Simulation summary

Ru7Zr4As6 (Im-3m, No. 229)
functional: r²SCAN
density of states at the Fermi energy: 0.48 per eV per atom

Pt8B2P (C2/m)
functional: r²SCAN
density of states at the Fermi energy: 0.41 per eV per atom

Sr8In2Al (Immm)
functional: r²SCAN
density of states at the Fermi energy: 0.53 per eV per atom

SnRh2LaSb (P4/nmm, No. 129)
functional: r²SCAN
density of states at the Fermi energy: 0.53 per eV per atom

SrPdPtGa2 (P4/nmm)
functional: r²SCAN
density of states at the Fermi energy: 0.55 per eV per atom

TiV2Sn (P42/mmc)
functional: r²SCAN
density of states at the Fermi energy: 0.66 per eV per atom

Pt3CoSc4 (Pmmm, No. 47)
functional: r²SCAN
density of states at the Fermi energy: 0.31 per eV per atom

Ga2AgCa8 (C2/m, No. 12)
functional: r²SCAN
density of states at the Fermi energy: 0.58 per eV per atom

Np2Se5 (P4_2/nmc, No. 137)
functional: r²SCAN
density of states at the Fermi energy: 0.67 per eV per atom

Mo3Tm2Si4 (P2_1/c, No. 14)
functional: r²SCAN
density of states at the Fermi energy: 0.29 per eV per atom

HfPd2Ge (Cmcm, No. 63)
functional: r²SCAN
density of states at the Fermi energy: 0.57 per eV per atom

In3CoY4 (P4/mmm, No. 123)
functional: r²SCAN
density of states at the Fermi energy: 0.36 per eV per atom